Computed values

Zn2Be2SeS3 (Cm, no. 8) / hybrid DFT (HSE06) (remark: doubtful: it includes the strain energy of another functional's geometry) / energy of mixing ΔE_mix (reference states: BeZnSe2 and BeZnS2, both in space group Cm) 4.526 meV/atom